Simulation summary

4H-silicon carbide, complex of a Ti-for-Si substitution and a P-for-C substitution (Ti(Si)–P(C)), 4H polytype, charge 0, spin 1/2, on the quasi-cubic site of C and the quasi-cubic site of Si, about Cs symmetry, nucleus: C with 3 Si at 1.83 to 1.86 Å and 1 Ti at 1.97 Å, 1.97 Å from the atom with the most spin
functional: HSE06 hybrid DFT
remark: not fully relaxed
principal ¹³C hyperfine value (smallest in size): -7.56 MHz
principal ¹³C hyperfine value (middle in size): -9.45 MHz
principal ¹³C hyperfine value (largest in size): -10.4 MHz
core-polarization part of the isotropic ¹³C hyperfine coupling: 2.74 MHz